Simulation summary

When the (11-20) surface of RuRh2Pd (R-3m) (9.4 Å film) is calculated with r²SCAN, the surface energy σ is 2.54 J/m².
When the (100) surface of GdPd2Si (Pnma) (11.0 Å film) is calculated with r²SCAN, the density of electronic states g(E) within roughly 0.2 eV on either side of the Fermi level is 0.533 states/eV per atom, the spin polarization near EF is -3.30 % and the maximum local spin moment is 7.163 μB.
We ran HISS on monoclinic In3ScS6 (P21/m, no. 11) and found that its calculated minimum direct band gap is 2.830 eV and its hole conductivity effective mass (directional harmonic mean) is 1.188 m_0.
We ran HSE on the (11-20) surface of BaTiH4 (R-3m) (6.9 Å film) and found that its calculated electronic band gap is 0.00 eV.
When a neutral H_i center in rhombohedral barium hydride nitride (R3m, no. 160) (28 atoms/cell) is calculated with DD-PBE0 (remark: doubtful), the total magnetization of the cell is 0.250 μB and the maximum local spin moment is 0.006 μB.
We ran HSE on a (101) slab of tetragonal AuIrSr4 (P4/mmm, no. 123) (slab thickness = 12.7 Å) and found that its density of electronic states g(E) within roughly 0.2 eV on either side of the Fermi level is 0.382 states/eV per atom.
When a neutral H interstitial in Pt3Cu2Al3 (P4mm) (32-atom cell) is calculated with BEEF-vdW, the density of electronic states g(E) within roughly 0.4 eV on either side of the Fermi level is 0.351 states/eV per atom.
When monoclinic RuFe3Ca2Si2P2 (C2, no. 5) is calculated with r²SCAN, the density of electronic states g(E) within roughly 0.4 eV on either side of the Fermi level is 0.636 states/eV per atom and the energy relative to the composition-weighted average of CaFe2SiP and CaRu2SiP in their I4mm forms is 14.81 meV atom⁻¹.
When a Ge_Ti center in 1T-titanium(IV) telluride (1 of 9 replaced) is calculated with DFT-LDA, the density of electronic states g(E) within roughly 0.4 eV on either side of the Fermi level is 0.499 states/eV per atom.
When Zn substituting for Al in TiRuRhAl (F-43m) (1 in 8) is calculated with optB88-vdW (remark: doubtful: it includes the strain energy of another functional's geometry), the substitutional energy is 1.35 eV.
When the (110) surface of WGeAs (C2/m) (12.1 Å film) is calculated with HSE, the calculated electronic band gap is 0.00 eV.
We ran r2SCAN+SOC on a neutral Y_i center in rhombohedral TaZr3Y3N8 (R-3m, no. 166) (60 atoms/cell) (remark: doubtful) and found that its density of electronic states g(E) within roughly 0.4 eV on either side of the Fermi level is 0.155 states/eV per atom.
We ran GGA-PBEsol on BaPd6Sb4 (P-6m2) and found that its density of electronic states g(E) within roughly 0.4 eV on either side of the Fermi level is 0.476 states/eV per atom.
We ran r2SCAN+rVV10 on a Fe_Ru center in tetragonal Ni2RuW (I-4m2, no. 119) (1 of 8 replaced) and found that its density of electronic states g(E) within roughly 0.4 eV on either side of the Fermi level is 0.896 states/eV per atom, its spin polarization near EF is -7.56 %, its total magnetization of the cell is 2.586 μB and its maximum local spin moment is 2.589 μB.
When a Hf_Zr center in a sheet of ordered Zr0.5Ti0.5S2 (1 of 6 replaced) is calculated with r²SCAN, the E_vac − E_VBM is 6.46 eV.
When a (11-20) slab of trigonal SnGeSiO6 (P312, no. 149) (slab thickness = 9.6 Å) is calculated with r²SCAN, the E_vac − E_CBM is 5.91 eV.
When MoCuAl2 (P4/mmm) is calculated with r²SCAN, the density of electronic states g(E) within roughly 0.4 eV on either side of the Fermi level is 0.368 states/eV per atom, the spin polarization near EF is 26.70 % and the maximum local spin moment is 0.595 μB.
When tetragonal Mo2MgCaO8 (P422, no. 89) is calculated with r²SCAN, the electron effective mass m* is 2.04 m_0.
We ran v2-sregTM on a neutral C interstitial in Ti2Nb3CN4 (P-6m2) (40-atom cell) and found that its density of electronic states g(E) within roughly 0.4 eV on either side of the Fermi level is 0.418 states/eV per atom.
We ran GGA-PBEsol on a Ta_Ti center in tetragonal Ir5TiMg2B2 (P4/mbm, no. 127) (1 of 4 replaced) and found that its density of electronic states g(E) within roughly 0.4 eV on either side of the Fermi level is 0.207 states/eV per atom.
When a (10-10) slab of hexagonal ZnPd5 (P-62m, no. 189) (slab thickness = 16.3 Å) is calculated with PET-MAD-S 1.6 (machine-learned potential), the surface energy σ is 1.77 J/m².
We ran PET-OMat-S (machine-learned potential) on monoclinic Hf4S (P2/c, no. 13) and found that its frequency of the lowest Γ-point optical mode (negative values denote imaginary frequencies) is 60.37 cm⁻¹.
When monoclinic ordered K2PdTe0.5Se1.5 (Cm, no. 8) is calculated with GGA-PBEsol, the mean atomic volume is 28.7 A^3/atom.
When TiNi3Al6 (Amm2) is calculated with MEAM (force field), the G_VRH is 51.38 GPa, the Hill-averaged Young's modulus is 135.7 GPa, the frequency of the highest optical mode at Γ in the computed cell is 437.5 cm⁻¹, the Hill-averaged Poisson ratio is 0.320, the speed of sound (longitudinal, polycrystalline) is 6.516 km/s and the polycrystalline transverse sound velocity is 3.350 km/s.